Simulation summary

r²SCAN+rVV10 predicts that SrSbS3 [C2/m] has an energy separation between the two highest valence bands of 0.82 eV.
r²SCAN+rVV10 predicts that monoclinic RuAu2Cl6 [C2/c] has a Ru–Cl nearest-neighbor distance of 2.25 angstrom and an Au–Cl nearest-neighbor distance of 2.31 angstrom.
r²SCAN predicts that Ti2NiAl3 [P63/mmc] has an interband ε_2 at 3 eV of 14 and an interband ε_2 at 5 eV of 12.
r²SCAN+rVV10 predicts that tetragonal Ca2Rb3Cl7 [I4/mmm] has a number of electrons in occupied 4p states per Rb atom of 6.0, a barycentre of the filled part of the Rb 4p band referenced to the valence band edge E_v of -8.66 eV, a number of electrons in occupied 3p states per Cl atom of 5.8 and a barycentre of the filled part of the Cl 3p band referenced to the valence band edge E_v of -0.99 eV.
r²SCAN gives La2RuCu [Amm2] a ⟨V_Bader⟩(La) of 23.8 Å3, a ⟨V_Bader⟩(Ru) of 26.3 Å3 and a ⟨V_Bader⟩(Cu) of 21.2 Å3.
r²SCAN gives Zn9Ga2Al [P4/mmm] a mean Bader effective charge Q_B of Zn of -0.05 e, a mean Bader effective charge Q_B of Ga of -0.12 e and a mean Bader effective charge Q_B of Al of 0.73 e.
r²SCAN predicts that Sb-121 Mossbauer data on orthorhombic YSb3O9 [Cmcm] has an average isomer shift relative to InSb of 8.37 mm/s.
r²SCAN predicts that cubic Ir2La4F [Fd-3m] has a J_s of 0.044 T and a DOS spin polarization at E_F of 15 %.
r²SCAN predicts that rhombohedral Zr2CS (zirconium carbosulfide) [R3m] has a reflectance at 450 nm of 34 %, a reflectance at 550 nm of 40 %, a reflectance at 633 nm of 45 % and a reflectance at 650 nm of 46 %.
r²SCAN predicts that cubic IrSrSi [P213] has an elastic shear modulus of 18.1 GPa, an E of 51.1 GPa, a Poisson's ratio of 0.41, a ρ_calc of 7.52 g/cm3, a bulk modulus of 91.8 GPa and an A^U of 0.51.
r²SCAN+rVV10 gives orthorhombic NdTe2Se [Cmcm] a 11 component of the elastic stiffness tensor in Voigt notation of 116 GPa, a 12 component of the elastic stiffness tensor in Voigt notation of 10.7 GPa, a 13 component of the elastic stiffness tensor in Voigt notation of 74.9 GPa, a 22 component of the elastic stiffness tensor in Voigt notation of 64.0 GPa, a 23 component of the elastic stiffness tensor in Voigt notation of 9.9 GPa and a 33 component of the elastic stiffness tensor in Voigt notation of 119 GPa.
r²SCAN predicts that rhombohedral Ti3PdTe6 [R-3] has a CIELAB lightness L* of 71, an a* value of 1, a yellowness (b*) of 0.00 and a C* of 1.
r²SCAN gives cubic K6O9S2 [Fm-3m] a S–O nearest-neighbor distance of 1.49 angstrom and a K–O nearest-neighbor distance of 2.56 angstrom.
r²SCAN+U predicts that triclinic FeVP2O10H2 [P-1] has an energy above the convex hull of 33 meV/atom and a ρ_calc of 3.37 g/cm3.
r²SCAN predicts that Ba2RhSn6 [P-3m1] (remark: metallic, and in good metals electrons carry most of the heat) has a B/G of 1.53, a compressional wave velocity of 3.20 km s⁻¹, a v_t of 1.89 km s⁻¹, an average sound speed v_avg of 2.10 km s⁻¹, a characteristic Debye temperature Θ of 204 K and an amorphous limit of the lattice thermal conductivity of 0.42 W/(m K).
r²SCAN predicts that Sc2HfPt3Ge3 [Amm2] has an interband ε_2 at 3 eV of 13 and an interband ε_2 at 5 eV of 12.
r²SCAN predicts that monoclinic C14H13N3O3 [Cc] has a non-SOC r2SCAN band gap of 1.93 eV.
HSE gives cubic GaTl2LiF6 [Fm-3m] a theoretical direct gap E_g^dir of 5.36 eV, a theoretical fundamental gap including spin–orbit effects of 5.16 eV and a theoretical lowest direct bandgap including spin-orbit interaction of 5.16 eV.
r²SCAN gives orthorhombic AlIn2Pt2RhZr3 [Amm2] a number of electrons in occupied 5s states per In atom of 1.1, a normalized first moment of the occupied In 5s projected density of states about E_F of -6.27 eV, a number of electrons in occupied 5p states per In atom of 2.4, a normalized first moment of the occupied In 5p projected density of states about E_F of -2.86 eV, a number of electrons in occupied 3p states per Al atom of 2.3 and a normalized first moment of the occupied Al 3p projected density of states about E_F of -3.09 eV.
r²SCAN+rVV10 gives triclinic InZnBr3 [P1] a number of electrons in occupied 3d states per Zn atom of 10, a barycentre of the filled part of the Zn 3d band referenced to the valence band edge E_v of -6.32 eV, a number of electrons in occupied 5s states per In atom of 2.0, a barycentre of the filled part of the In 5s band referenced to the valence band edge E_v of -2.20 eV, a number of electrons in occupied 5p states per In atom of 0.8 and a number of electrons in occupied 4p states per Br atom of 5.5.
r²SCAN predicts that rhombohedral Rb2CaSe2O6 [R-3m] has a theoretical direct gap E_g^dir of 5.00 eV.
r²SCAN predicts that hexagonal Pd2Ni3La [P6/mmm] has a ⟨V_Bader⟩(La) of 19.9 Å3, a ⟨V_Bader⟩(Ni) of 14.0 Å3 and a ⟨V_Bader⟩(Pd) of 16.9 Å3.
r²SCAN gives hexagonal CuMgAs [P63mc] a Cu–As nearest-neighbor distance of 2.49 angstrom and a Mg–Cu nearest-neighbor distance of 2.67 angstrom.
HSE gives rhombohedral CoZnLa2O6 [R-3] a theoretical E_gap of 2.57 eV.